{"compound": "Ge(100)-(2×1), with one H on each dimer atom", "system": "etch step (*Ge)2(*GeH)GeH + CF2(g) → (*Ge)2GeH-CF2-*GeH (CF2 inserting into the Ge-Ge dimer bond), 1.28 nm² cell", "method": "r2SCAN+rVV10", "Ge-C distance at the transition state (a bond that the reaction forms, shorter of two) [Å]": 2.14, "Ge-C distance at the transition state (a bond that the reaction forms, longer of two) [Å]": 2.84, "Ge-Ge distance at the transition state (a bond that the reaction breaks) [Å]": 2.87}
{"compound": "α-AlF3 (11-20)", "system": "reaction Al* + 3 F* + 2 CH4(g) → Al vacancy + AlF(CH3)2(g) + 2 HF(g) at a top Al atom (originally bonded to 5 F), 1.39 nm² supercell", "method": "ωB97M-V//r2SCAN+rVV10", "remark": "r2SCAN+rVV10 missed its lab check on which materials etch", "overall reaction energy per atom removed [eV]": 7.73}
{"compound": "β-Ga2O3", "system": "P incorporated on the O sublattice, charge +2, spin 1/2, on the O site with 3 Ga at a mean 1.91 Å, about C1 symmetry, nucleus: O with 4 Ga at 1.89 to 2.14 Å, 3.03 Å from the atom with the most spin", "method": "HSE06", "remark": "this charge is never the stable one", "principal ¹⁷O hyperfine value (smallest in size) [MHz]": -12.2, "principal ¹⁷O hyperfine value (middle in size) [MHz]": -12.4, "principal ¹⁷O hyperfine value (largest in size) [MHz]": -32.6, "core-polarization part of the isotropic ¹⁷O hyperfine coupling [MHz]": 5.30}
{"compound": "Si", "system": "N interstitial complexed with Sn on a lattice site, charge 0, spin 1/2, about Cs symmetry, nucleus: N with 3 Si at 1.73 to 1.76 Å, part of the defect, 1.73 Å from the atom with the most spin", "method": "r2SCAN on HSE06 geometries", "remark": "sensitive to the k-mesh; in a test radical the isotropic part was over 25% off the all-electron value", "isotropic ¹⁴N hyperfine coupling a [MHz]": 2.08, "axial ¹⁴N hyperfine coupling b (A∥ = a + 2b) [MHz]": 0.50}
{"compound": "reaction Ru(C2H5)Cp(CO)2(g) + 16/3 O3(g) → Ru(s) + 9 CO2(g) + 5 H2(g)", "method": "rev-vdW-DF2", "remark": "this method missed its lab check, putting depositions too far uphill", "electronic reaction energy [eV]": -39.15, "reaction free energy with each gas at 1 bar (200 °C) [eV]": -44.21, "reaction free energy with each gas at 1 bar (300 °C) [eV]": -45.13, "reaction free energy with each gas at 1 bar (400 °C) [eV]": -46.05}
{"compound": "Σ9 (221)/[1-10] symmetrical tilt grain boundary of fcc iridium", "method": "PBEsol with spin–orbit coupling + Landauer transport", "remark": "the same calculation in r2SCAN missed its lab check", "specific resistance [fΩ m²]": 0.673, "mean electron reflection probability [%]": 55.8, "Landauer conductance per area [×10¹⁵ S/m²]": 0.8283}
{"compound": "low quartz (SiO2)", "system": "Sb incorporated on the Si sublattice", "method": "HSE06", "remark": "the host's gap may be too narrow; this method missed its lab check", "transition level above valence band (+1/0) [eV]": 3.63, "transition level below conduction band (+1/0) [eV]": 4.19, "transition level above valence band (0/-1) [eV]": 3.96, "transition level below conduction band (0/-1) [eV]": 3.86}
{"compound": "intermediate of the gas-phase ligand exchange CoCp(CO)2 + AlH3 → CoH(CO)2 + AlH2Cp", "system": "singlet spin state, old bonds retained alongside the new", "method": "ωB97X-D3(BJ)", "Al-C distance (bond that the reaction forms) [Å]": 2.11, "Al-C Mayer bond order (bond that the reaction forms)": 0.83}